crystal & method & remark & result \\
\hline
Cu(001) on Mg2SiO4(100) (olivine structure) & r2SCAN+rVV10 & this method failed a lab check: a work of adhesion's change between two substrates & work of interfacial separation per unit area 0.95 J/m2; W_adh (upper limit 2 × metal surface energy) 0.95 J/m2; Young's contact angle 122 ° \\
film of hexagonal Hf3Al3C5(0001) on rhombohedral B13C2(0001) & r2SCAN+rVV10 & - & interface separation energy 3.70 J/m2; shortest interfacial contact distance 1.46 Å; contact potential difference (CPD) -1.58 eV \\
yttrium(0001)–barium fluoride (111) interface & r2SCAN+rVV10 & this method failed a lab check: a work of adhesion's change between two substrates & work of interfacial separation per unit area 0.76 J/m2; W_adh (upper limit 2 × metal surface energy) 0.76 J/m2; Young's contact angle 112 ° \\
Pm-3m ErMg(100) on Pmc21 AlGaN2(100) [wurtzite (11-20)] & r2SCAN+rVV10 & this method failed a lab check: work of separation & interface separation energy 3.79 J/m2 \\